DFT results

crystal; symmetry; case; theory; remark; result
3C-SiC; F-43m; vacancy of Si, 3C polytype, charge -1, spin 3/2, about Td symmetry, nucleus: Si with 4 C at 1.83 to 1.91 Å, 1.83 Å from the atom with the most spin, mean of 12 alike; hybrid DFT (HSE06); -; "local spin population from Voronoi analysis 0.008 electrons; spin-up minus spin-down s occupation in the atom's PAW sphere -0.003 electrons; spin-up minus spin-down p occupation in the atom's PAW sphere -0.006 electrons; d-orbital spin population in the atom's PAW sphere 0.009 electrons"
diamond cubic Si; Fd-3m; In on Si's site, charge 0, spin 1/2, about Cs symmetry, nucleus: Si with 4 Si at 2.35 to 2.36 Å, 3.71 Å from the atom with the most spin, mean of 2 alike; r²SCAN on HSE06 geometries; the cell is far too small for this state; local spin population from Voronoi analysis 0.024 electrons
monoclinic HfO2; P21/c; N–N complex (N_i–N_i), charge +1, spin 1/2, about C1 symmetry, nucleus: Hf with 7 O at 2.05 to 2.36 Å and 1 N at 2.31 Å, 3.35 Å from the atom with the most spin; hybrid DFT (HSE06); this charge is never the stable one; "local spin population from Voronoi analysis 0.011 electrons; d-orbital spin population in the atom's PAW sphere 0.010 electrons"
beta-Si3N4; -; Pt interstitial (Pt_i), charge -1, spin 1/2, about C3h symmetry, nucleus: Si with 4 N at 1.73 to 1.74 Å, 6.06 Å from the atom with the most spin, mean of 6 alike; PBEsol on HSE06 geometries; this charge is never the stable one; local spin population from Voronoi analysis 0.001 electrons